Relaxed structures from a DFT study of SiH3(NMe2) adsorbed on Ge(111), with one H on each top Ge atom

They can include metastable forms and reference structures, such as a clean host or a free molecule. Learned potentials proposed many of the starting structures, and made any amorphous part.

A slab (C2Ge54H27NSi), relaxed in r2SCAN+rVV10 with the first 27 atoms held:
85
Lattice="11.9997 0 0 -5.9999 10.3921 0 0 0 31" pbc="T T F"
H 0 0 5
H 4 0 5
H 8 0 5
H -2 3.464 5
H 2 3.464 5
H 6 3.464 5
H -4 6.928 5
H 0 6.928 5
H 4 6.928 5
Ge 0 0 6.541
Ge 4 0 6.541
Ge 8 0 6.541
Ge -2 3.464 6.541
Ge 2 3.464 6.541
Ge 6 3.464 6.541
Ge -4 6.928 6.541
Ge 0 6.928 6.541
Ge 4 6.928 6.541
Ge 0 2.309 7.358
Ge 4 2.309 7.358
Ge 8 2.309 7.358
Ge -2 5.773 7.358
Ge 2 5.773 7.358
Ge 6 5.773 7.358
Ge -4 9.237 7.358
Ge 0 9.237 7.358
Ge 4 9.237 7.358
Ge 0.002 2.308 9.795
Ge 4.002 2.307 9.795
Ge 8.003 2.307 9.795
Ge -1.998 5.771 9.795
Ge 2.002 5.772 9.793
Ge 6.002 5.771 9.793
Ge -3.997 9.236 9.795
Ge 0.002 9.235 9.794
Ge 4.003 9.235 9.793
Ge 10.005 1.149 10.61
Ge 2.004 1.153 10.614
Ge 6.004 1.152 10.61
Ge 0.006 4.617 10.61
Ge 4.003 4.617 10.609
Ge 8.002 4.616 10.611
Ge -1.996 8.079 10.613
Ge 2.005 8.081 10.609
Ge 6.004 8.079 10.61
Ge 10.007 1.152 13.049
Ge 0.003 4.614 13.049
Ge 4.003 4.615 13.048
Ge 2.008 8.082 13.048
Ge 6.006 8.079 13.049
Ge 6.006 1.15 13.05
Ge 2.004 1.152 13.055
Ge 8.008 4.611 13.051
Ge -1.994 8.079 13.054
Ge -1.991 3.458 13.831
Ge 2.005 3.462 13.835
Ge 6.004 3.459 13.83
Ge -3.993 6.921 13.832
Ge 0.011 6.924 13.83
Ge 4.008 6.924 13.831
Ge -5.994 10.386 13.835
Ge -1.993 10.388 13.835
Ge 2.009 10.39 13.833
H -1.98 3.441 15.373
H 2.01 3.466 15.377
H 5.997 3.455 15.373
H -3.994 6.923 15.377
H 0.023 6.93 15.373
H 4.009 6.922 15.374
H -5.989 10.376 15.377
H -1.988 10.387 15.378
H 2.007 10.387 15.376
H 8.101 4.361 16.807
H -1.791 5.563 16.801
H 9.937 1.126 17.273
H 0.064 2.34 17.281
H 7.998 2.778 17.591
H -0.372 4.847 17.579
N -2.113 3.683 17.674
C 8.443 3.772 17.669
C -1.453 4.97 17.663
Si -1.274 2.209 17.914
H 8.052 4.253 18.576
H -1.663 5.553 18.569
H 10.942 1.819 19.339

A slab (C2Ge54H27NSi), relaxed in r2SCAN+rVV10 with the first 27 atoms held:
85
Lattice="11.9997 0 0 -5.9999 10.3921 0 0 0 31" pbc="T T F"
H 0 0 5
H 4 0 5
H 8 0 5
H -2 3.464 5
H 2 3.464 5
H 6 3.464 5
H -4 6.928 5
H 0 6.928 5
H 4 6.928 5
Ge 0 0 6.541
Ge 4 0 6.541
Ge 8 0 6.541
Ge -2 3.464 6.541
Ge 2 3.464 6.541
Ge 6 3.464 6.541
Ge -4 6.928 6.541
Ge 0 6.928 6.541
Ge 4 6.928 6.541
Ge 0 2.309 7.358
Ge 4 2.309 7.358
Ge 8 2.309 7.358
Ge -2 5.773 7.358
Ge 2 5.773 7.358
Ge 6 5.773 7.358
Ge -4 9.237 7.358
Ge 0 9.237 7.358
Ge 4 9.237 7.358
Ge 0.001 2.308 9.793
Ge 4.002 2.308 9.795
Ge 8.001 2.307 9.794
Ge -1.998 5.773 9.795
Ge 2 5.771 9.795
Ge 6.001 5.771 9.795
Ge -3.998 9.236 9.794
Ge 0.001 9.235 9.795
Ge 4.003 9.235 9.792
Ge 2.002 1.153 10.61
Ge 6.003 1.151 10.613
Ge 10.003 1.151 10.608
Ge 0.002 4.614 10.614
Ge 4.002 4.616 10.613
Ge 8.003 4.616 10.61
Ge -1.999 8.082 10.613
Ge 2.005 8.081 10.607
Ge 6.004 8.08 10.611
Ge 10.003 1.147 13.046
Ge 2.005 1.151 13.05
Ge 8.002 4.615 13.049
Ge 2.002 8.078 13.044
Ge 6.004 1.15 13.054
Ge 0.001 4.619 13.055
Ge 4.003 4.616 13.054
Ge -1.993 8.079 13.052
Ge 6.007 8.078 13.051
Ge 2.003 3.46 13.834
Ge 6.005 3.459 13.834
Ge 10.002 3.455 13.828
Ge -3.992 6.923 13.835
Ge 0.008 6.927 13.833
Ge 4.005 6.926 13.831
Ge -5.994 10.388 13.832
Ge -1.995 10.388 13.835
Ge 2.006 10.384 13.833
H 4.003 0.004 15.377
H 9.991 3.438 15.37
H 2.007 3.456 15.378
H 6.01 3.46 15.377
H -3.994 6.915 15.377
H 0.011 6.949 15.375
H 4.009 6.928 15.375
H -5.993 10.388 15.374
H 2.015 10.381 15.375
H -0.266 4.815 16.731
H 1.851 5.982 16.933
H -2.105 8.063 17.193
H -1.735 5.542 17.398
H 0.035 9.235 17.39
C -0.668 5.392 17.576
N 0.014 6.662 17.682
C 1.451 6.542 17.79
H 1.92 7.527 17.792
Si -0.815 8.141 17.925
H -0.554 4.778 18.48
H 1.757 6.013 18.703
H -1.128 8.474 19.347
